Simulation summary

At the r2SCAN (VASP) level, oxygen on Pt_ML/Ru(0001) exposed to 1000 L O₂ at 250 K shows an adsorption energy of the last O atoms of -0.43 eV and a mean O adsorption energy of -0.371 eV.
At the r2SCAN (VASP) level, chemisorbed oxygen on W(110) dosed at 350 K with 1 L of O₂ shows an adsorption energy of the last O atoms of -4.31 eV and a mean O adsorption energy of -4.25 eV.
According to the mean of r2SCAN and BEEF-vdW, chemisorbed oxygen on Re(0001) dosed at 350 K with 1000 L of O₂ (remark: a saddle wasn't confirmed) has an adsorption energy of the last O atoms of -3.14 eV and a mean O adsorption energy of -3.32 eV.
At the r2SCAN (VASP) level, oxygen on a monolayer of Rh on Ir(111), after 50 L of O2 at 450 K shows an adsorption energy of the last O atoms of -1.69 eV and a mean O adsorption energy of -1.92 eV.
According to the mean of r2SCAN and BEEF-vdW, chemisorbed oxygen on Ag(111) dosed at 250 K with 1000 L of O₂ (remark: a saddle wasn't confirmed) has an adsorption energy of the last O atoms of -0.35 eV and a mean O adsorption energy of -0.422 eV.
At the r2SCAN (VASP) level, chemisorbed oxygen on Zr(0001) dosed at 300 K with 30 L of O₂ shows an adsorption energy of the last O atoms of -6.12 eV and a mean O adsorption energy of -6.20 eV.
According to the mean of r2SCAN and BEEF-vdW, oxygen on Pt_ML/Ir(111) exposed to 1000 L O₂ at 400 K has an adsorption energy of the last O atoms of -0.636 eV and a mean O adsorption energy of -0.567 eV.
At the BEEF-vdW (VASP) level, oxygen on Pd_ML/Au(111) exposed to 3 L O₂ at 350 K shows an adsorption energy of the last O atoms of -1.19 eV and a mean O adsorption energy of -1.17 eV.
According to r2SCAN (VASP), oxygen on Rh(111), after 300 L of O2 at 600 K has an adsorption energy of the last O atoms of -1.06 eV and a mean O adsorption energy of -1.78 eV.
According to the mean of r2SCAN and BEEF-vdW, chemisorbed oxygen on Pd(111) dosed at 200 K with 30 L of O₂ has an adsorption energy of the last O atoms of -1.39 eV and a mean O adsorption energy of -1.38 eV.
At the BEEF-vdW (VASP) level, oxygen on Rh_ML/Ru(0001) exposed to 30 L O₂ at 200 K shows an adsorption energy of the last O atoms of -1.59 eV and a mean O adsorption energy of -1.64 eV.
At the BEEF-vdW (VASP) level, oxygen on Pt(111), after 1000 L of O2 at 300 K shows an adsorption energy of the last O atoms of -0.955 eV and a mean O adsorption energy of -0.943 eV.
According to the mean of r2SCAN and BEEF-vdW, chemisorbed oxygen on Ru(0001) dosed at 600 K with 300 L of O₂ has an adsorption energy of the last O atoms of -1.43 eV and a mean O adsorption energy of -2.30 eV.